Simulation summary

reduced-density amorphous InGaZnO4 (ρ = 4.75 g cm⁻³), O atom (bonded to 2 Ga and 1 Zn; 3.70 Å from the defect) at interstitial H (charge -1; as a hydroxyl; nearest metals Ga at 2.4 Å, Zn at 2.6 Å, In at 2.6 Å, Ga at 3.0 Å and Ga at 3.1 Å) / r²SCAN (remark: not checked against measurements; a learned potential made the glass; metals trap two of the electrons, and in HSE06 such forms are almost never as stable as charge +1; includes a lasting rearrangement of the glass; without the cell's charged background, about 0.2 eV higher per unit of positive charge; with the core hole its sign may differ) / O 1s binding energy shift in the initial-state approximation, relative to the O mean in the pristine film 0.18 eV / O 1s BE shift (initial state only, same atom, defective minus pristine) 0.45 eV